Simulation summary

When RbThTi₂O₆ (Pm-3m, no. 221) is calculated with r²SCAN, the bulk elastic modulus is 180 GPa.